Simulation summary

| crystal | space group | case | theory | remark | result |
|---|---|---|---|---|---|
| tetragonal Sc4HfNbCo6 | I4/mmm | - | SevenNet-0 (machine-learned potential) | - | wavenumber of the lowest-lying optical phonon at the Brillouin zone centre (negative if imaginary) 20.76 cm⁻¹ |
| trigonal HfZrTiS6 | P3m1 | +1.5% [11-20] uniaxial strain, lateral dimensions fixed | HSE06+D3(BJ) | - | calculated energy band gap 0.96 eV |
| monoclinic potassium ozonide (KO3) | P2_1 | - | MACE-MPA-0 (machine-learned potential) | doubtful: it relaxed to a cell whose proportions differ from the given one's by over 8% | wavenumber of the lowest-lying optical phonon at the Brillouin zone centre (negative if imaginary) 50.21 cm⁻¹ |
| tetragonal Fe2Al | I4/mmm | - | LDA (VWN) | - | calculated energy band gap 0.00 eV |
| hexagonal Zr4InO2Se | P-6m2 | - | SevenNet-0 (machine-learned potential) | - | formation enthalpy -1.48 eV/atom |
| hexagonal Ru3Ni3Ge2Si | P-62m | - | DFT (PBEsol) | - | bulk modulus B 244 GPa |
| hexagonal Ca3Zn | P-6m2 | - | DFT (PBEsol) | doubtful | average Fermi velocity 2.426 10⁵ m/s |
| trigonal SrMg5P4 | P-3m1 | - | DFT (r2SCAN) | - | me* 0.47 mₑ |
| trigonal HfZrTiSe6 | P312 | - | vdW-DF-C09 | - | calculated energy band gap 0.00 eV |
| Fr2Ag3I2Br3 | C2/m | - | optB86b-vdW | - | calculated energy band gap 2.07 eV |
| tetragonal AgCuAl2Te4 | I-4 | (100)-plane biaxial strain: +3% | LDA (VWN) | - | calculated energy band gap 0.75 eV |
| rhombohedral vanadium(IV) selenide (VSe2) | R3m | - | r2SCAN+D3(BJ) | - | cell volume per atom 20.3 A^3/atom |